Simulation summary

According to r²SCAN+rVV10, a single Ni adatom on Mg(0001) (remark: the adatom is metastable, as it's lower once it enters or rearranges the surface) has a shortest interatomic distance to Mg at the equilibrium adsorption site (lowest in energy) of 2.38 Å, a vertical adatom height in the most favourable adsorption site, referenced to the clean surface's outermost atom of 1.36 Å and an abs(ms) of the adatom from Hirshfeld partitioning, lowest-energy adsorption site of 0.00 μB.